Simulation summary

When a Cl atom (bonded to 3 Rh of the surface; one of 2 alike) of the adsorbed product of the step WCl4* → WCl3* + Cl* (earlier: WCl5 dissociates at its bond to Cl) on bare Rh(111) (coverage 1.01 per nm²) is calculated with r2SCAN+rVV10 (remark: the product may have lower forms), the shortest bond length Cl-Rh (to the surface) is 2.42 Å, the longest bond length Cl-Rh (to the surface) is 2.45 Å and the height above the adsorbate-free surface's top heavy atom is 1.9 Å.